| Crystal | Case | Theory | Remark | Result |
|---|---|---|---|---|
| CH$_4$* → CH$_3$* + H* on Al-terminated Al$_3$Ti(110) with 8.6 CH$_3$ nm⁻² preadsorbed | in-plane cell area 1.4 nm² | optB88-vdW//rev-vdW-DF2 | the same calculation in rev-vdW-DF2 missed its lab check on clean surfaces' barriers; the layer has a lower arrangement that the search missed; the surface itself rearranges; counts from the reactant's rearranged layer; the top may be too high, as its layer is in a higher form than the reactant's; the layer is metastable | E$_{TS}$ − E(gas-phase reactant) 2.71 eV; TS energy shift, covered minus clean surface, gas-referenced 1.16 eV |
| a-SiO$_2$ (4.1 F/nm²) | C atom (bonded to 3 C and Hf; one of 2 alike) of intact adsorbed Hf(MeCp)2Me(OMe), adsorbate coverage of 0.69 per nm² | r2SCAN ΔSCF on r2SCAN+rVV10 geometries | its lab check passed, but had no case like this; one small patch, and a learned potential made the glass; the surface is metastable, as it has a lower form; partly dissociated, with a bond stretched by over 18% | binding energy E$_b$ of the carbon 1s level with respect to the vacuum level of the surface without adsorbates (calibrated to one measured line) 290.55 eV |
| amorphous Ga-Zn oxide (Ga:Zn = 1:5) | O atom (bonded to 4 Zn; 2.97 Å from the defect) at an O vacancy holding one H (charge +1; as H on metal; the missing O was bonded to 1 Ga and 3 Zn; nearest metals Zn at 1.9 Å, Ga at 2.0 Å, Zn at 2.0 Å, Zn at 2.4 Å and Zn at 3.1 Å) | HSE06 on r2SCAN geometries | such values missed their lab check; a learned potential made the glass; the sign means little, as η is near 1 | C_Q (e²qQ/h) of ¹⁷O 1.46 MHz |
| trivalent Si center back-bonded to two Si atoms and one O atom near the Si(001)/HfO$_2$ interface | 0.4 Å into the Si from interface 1, the upper (001) face of Si against HfO2, total charge 0, reaction: Si-H → H in one of that atom's back bonds | RPBE + transition-state theory with a kT/h prefactor | one path at one site in one model; the same calculation in HSE06 missed its lab check | common logarithm of the forward rate coefficient in s⁻¹, with zero-point correction, at 125 °C -7.9; common logarithm of the forward rate coefficient in s⁻¹, with zero-point correction, at 400 °C 0.8 |
| LiNbO3-type lithium metatantalate | copper-for-tantalum substitution, atoms exchanged with reservoirs of the pure elements | HSE06 | a hybrid suits this metal reservoir poorly; not checked against measurements | charge-state -3 formation energy (E$_F$ at the VB maximum) 18.09 eV; charge-state -4 formation energy (E$_F$ at the VB maximum) 22.70 eV |
| am-HfO$_2$ with a surface OH concentration of 6.7 per nm² | Cl atom (bonded to Ta) of intact adsorbed TaCl5, adsorbate coverage of 0.84 per nm² | r2SCAN ΔSCF on r2SCAN+rVV10 geometries | not checked against measurements; one small patch, and a learned potential made the glass; a bond of the surface opens | Cl 2p3/2 CLS relative to gas-phase TaCl$_5$ (Cl bonded to Ta, averaged over 5 atoms) -2.25 eV; initial-state contribution to the Cl 2p3/2 XPS shift relative to Cl bonded to Ta in the isolated TaCl$_5$ molecule, averaged over 5 such atoms -1.47 eV; final-state component of the Cl 2p3/2 core-level shift (CLS) vs. Cl bonded to Ta in gas-phase TaCl$_5$, mean of 5 such atoms -0.78 eV |
| β-Si3N4(0001) with 6.0 F and 6.0 NH per nm² | one impact of a neutral 25 eV Ar atom, incident along the normal, on a line that passes 0.15 Å from H 0.7 Å above the top and 0.52 Å from N 0.2 Å below the top, slab at 0 K | r2SCAN molecular dynamics | the slab is thin for this impact; one trajectory, not a mean | end-of-run kinetic energy of the non-escaping atoms at t = 266 fs 4.88 eV; final ΔE$_{pot}$ (t = 266 fs) 6.68 eV; accumulated damping loss E$_{damp}$ to the surrounding solid at the last time step (t = 266 fs) 11.33 eV |
| 2×1-reconstructed Ge(001), otherwise H-terminated | reaction SiH2Cl* + H* → SiH2* + HCl(g) (elimination from an adsorbed fragment; the group's Cl leaves with the other site's H) at the two atoms of one dimer (Ge-SiH2Cl and Ge-H), A = 2.56 nm² per surface cell | HSE06-D3(BJ)//r2SCAN+rVV10 | not checked against measurements; a lower path may exist | activation energy from the start of the reaction path 2.65 eV |